Q: What does HSE06 give for ordered Zr0.75Ti0.25O2 (I-42m, tetragonal)?
A: The calculated E_g (direct) is 5.22 eV.